Computed values

1. VPdTe4 (Cm), sheet, 2 layers: DFT (PBEsol) magnetic moment 0.00 μB/atom
2. TaRuFeAl (F-43m), (110) surface, 8.5 Å film: DFT (r2SCAN) magnetic moment 0.19 μB/atom
3. TbPtP (P-6m2), (11-20) surface, 4.1 Å film: LDA+U magnetic moment 2.04 μB/atom
4. Br₅ClCs₂Ir (I4mm): DFT-LDA magnetic moment 0.10 μB/atom
5. Ni₃Pt (I4/mmm): DFT (r2SCAN) magnetic moment 0.70 μB/atom [lab value: Ni0.75Pt0.25 (alloy): saturation moment per atom 0.44 μB]
6. (010)-oriented Co₄NiRu surface (Amm2), 5.0 Å film: DFT (r2SCAN) magnetic moment 1.71 μB/atom
7. TmSeO3Cl (Pnma), (010) surface, 10.3 Å film: DFT (PBEsol) magnetic moment 0.33 μB/atom
8. Ge₂Ir₂Pr (P4/nmm): DFT (PBEsol) magnetic moment 0.41 μB/atom
9. (010)-oriented BiFeO₆Pb₂ surface (C2/m), 5.7 Å film: DFT (PBEsol) (remark: not the ground state) magnetic moment 0.30 μB/atom
10. AgMnSe2 (P-3m1): hybrid DFT (HSE06) magnetic moment 1.00 μB/atom
11. UCrO4 (P21/c), (001) surface, 8.0 Å film: hybrid DFT (HSE06) magnetic moment 0.67 μB/atom
12. MnPtCuAl (F-43m), (110) surface, 6.4 Å film: hybrid DFT (HSE06) magnetic moment 1.14 μB/atom
13. (110)-oriented FeZr₃ surface (P4/mmm), 4.5 Å film: DFT (PBEsol) (remark: doubtful) magnetic moment 0.06 μB/atom
14. (101̄1)-oriented Co₇Ni₂ surface (P3̄1m), 9.4 Å film: DFT (PBEsol) magnetic moment 1.47 μB/atom
15. (112̄0)-oriented CoCu surface (R3̄m), 7.4 Å film: hybrid DFT (HSE06) magnetic moment 1.00 μB/atom
16. (110)-oriented ordered FeGe₀.₅Si₀.₅ surface (P4/mmm), 3.9 Å film: DFT (r2SCAN) magnetic moment 1.23 μB/atom
17. (112̄0)-oriented KSe₂V surface (P6₃/mmc), 3.5 Å film: hybrid DFT (HSE06) magnetic moment 0.50 μB/atom
18. Bi₂PdSn₃Sr₃, slab model of the (101̄0) surface, about 14 Å thick (on the ordered crystal's own axes), with Eu for the outermost Sr: DFT (r2SCAN) magnetic moment 0.78 μB/atom
19. HfO₄V, slab model of the (001) surface, about 10 Å thick ({110} on the underlying tetragonal axes), with Se for the outermost O: mBEEF (remark: doubtful: the k-mesh, or the interpolation on it, may be too coarse) magnetic moment 0.23 μB/atom
20. Mn4Co8PbSb3 (Pm-3m): DFT (PBEsol) magnetic moment 1.44 μB/atom
21. Pd₂Pt₃, slab model of the (110) surface, about 8 Å thick ({100} on the underlying cubic axes), with Ni for the outermost Pd: DFT-LDA magnetic moment 0.31 μB/atom
22. MnAu2Ag (I-4m2), (100) surface, 6.0 Å film: DFT-LDA magnetic moment 1.06 μB/atom
23. Cs2MoOBr5 (I4mm), (100) surface, 3.7 Å film: DFT (PBEsol) magnetic moment 0.11 μB/atom
24. MnNi₂, slab model of the (001) surface, about 11 Å thick ({100} on the underlying cubic axes), with Fe for the outermost Mn: hybrid DFT (HSE06) magnetic moment 1.61 μB/atom
25. (010)-oriented Li₃Ni₂O₆Sb surface (C2/m), 4.5 Å film: DFT (r2SCAN) magnetic moment 0.33 μB/atom
26. Co2AlSi (P4/mmm), (110) surface, 3.8 Å film: r²SCAN+SOC (remark: doubtful) magnetic moment 0.53 μB/atom
27. BFe₂SiY (I4mm): DFT (r2SCAN) magnetic moment 0.80 μB/atom
28. (112̄0)-oriented Co₂Fe₂Ni surface (R3m), 6.2 Å film: DFT (r2SCAN) magnetic moment 2.08 μB/atom
29. Co₆Cr₂Ge₃Mn (C2/m): DFT (PBEsol) magnetic moment 1.08 μB/atom
30. CoNi₄Pd (P4/mmm): DFT (r2SCAN) magnetic moment 0.85 μB/atom
31. GdOCl (P4/nmm): DFT (PBEsol) magnetic moment 2.33 μB/atom
32. BaF₆Ni, slab model of the (112̄0) surface, about 11 Å thick, with Cl for the outermost F: DFT (r2SCAN) magnetic moment 0.12 μB/atom